According to rev-vdW-DF2 with HSE06 band edges, a bromine-for-arsenic substitution in luzonite-type Ga3AlAs4 (an ordered alloy, with the pure elements as reservoirs) (remark: not checked against measurements) has a formation energy with the Fermi level at midgap of 1.25 eV and a lowest-formation-energy charge state at midgap of 2 e. According to hybrid DFT (HSE06), a niobium-for-yttrium substitution in YAG (Y3Al5O12) [Ia-3d] (with the pure elements as reservoirs) (remark: a hybrid suits this metal reservoir poorly; not checked against measurements) has a formation energy with the Fermi level at midgap of 3.62 eV, a lowest-formation-energy charge state at midgap of 1 e, a defect formation energy ΔHD,q (q = +2, EF = EV) of -2.19 eV, a defect formation energy ΔHD,q (q = +1, EF = EV) of 0.47 eV, a defect formation energy ΔHD,q (q = 0, EF = EV) of 4.63 eV and a defect formation energy ΔHD,q (q = -1, EF = EV) of 10.58 eV. At the r²SCAN with HSE06 band edges level, a cobalt interstitial defect in ZrSiO4 [I41/amd] (with the pure elements as reservoirs) (remark: a lower state may be missing; not checked against measurements) shows a formation energy with the Fermi level at midgap of 2.57 eV and a lowest-formation-energy charge state at midgap of 1 e. According to r²SCAN with HSE06 band edges, a tantalum interstitial defect in MgZn3Se4 [P-43m] (an ordered alloy, with the pure elements as reservoirs) (remark: a lower state may be missing; not checked against measurements) has a formation energy with the Fermi level at midgap of 3.44 eV and a lowest-formation-energy charge state at midgap of 2 e. At the rev-vdW-DF2 with HSE06 band edges level, a molybdenum interstitial defect in Al2SbAs [P-4m2] (an ordered alloy, with the pure elements as reservoirs) (remark: a lower state may be missing; not checked against measurements) shows a formation energy with the Fermi level at midgap of 2.48 eV and a lowest-formation-energy charge state at midgap of 1 e. At the hybrid DFT (HSE06) level, Sn on Ge's site in Ge4Se3S [P-1] (an ordered alloy, on the 2i site with 1 S + 2 Se neighbours at a mean 2.53 Å, with the pure elements as reservoirs) (remark: not checked against measurements) shows a formation energy with the Fermi level at midgap of -0.40 eV, a lowest-formation-energy charge state at midgap of 0.00 e and a defect formation energy ΔHD,q (q = 0, EF = EV) of -0.40 eV. At the r²SCAN with HSE06 band edges level, an iodine-for-sulfur substitution in zinc-blende ZnS (with the pure elements as reservoirs) (remark: not converged with the cell's size; not checked against measurements) shows a formation energy with the Fermi level at midgap of 1.47 eV and a lowest-formation-energy charge state at midgap of 1 e. According to r²SCAN with HSE06 band edges, an iron interstitial defect in α-quartz GeO2 [P3121] (with the pure elements as reservoirs) (remark: a lower state may be missing; not checked against measurements) has a formation energy with the Fermi level at midgap of -0.14 eV and a lowest-formation-energy charge state at midgap of 2 e.